DFT results

According to DFT-HSE06, an O vacancy near the interface of SiO2 on GaN(1-100) (3.5 Å into the amorphous SiO2 from interface 2, at a site bonded to 2 Si) (remark: one site in one model; a metastable level; this method missed its lab check; includes rebonding) has a vertical level above valence band of GaN (charge +1 to +2) of 0.15 eV, a relaxation energy after the vertical transition (charge +1 to +2) of 2.49 eV and a mass-weighted displacement ΔQ between the charge states (+2/+1) of 14.0 amu^½ Å.
According to DFT-HSE06, a Ga vacancy near the interface of Al2O3 on GaN(0001) (depth 1.6 Å in GaN, interface 2 = N-polar (000$\bar{1}$) GaN meeting Al$_2$O$_3$, 4 N nearest neighbours) (remark: one site in one model; a metastable level; this method missed its lab check) has a vertical level above valence band of GaN (charge 0 to -1) of 1.99 eV, a relaxation energy after the vertical transition (charge 0 to -1) of 0.63 eV, a vertical level above valence band of GaN (charge -1 to 0) of 0.80 eV, a relaxation energy after the vertical transition (charge -1 to 0) of 0.56 eV and a mass-weighted displacement ΔQ between the charge states (0/-1) of 1.9 amu^½ Å.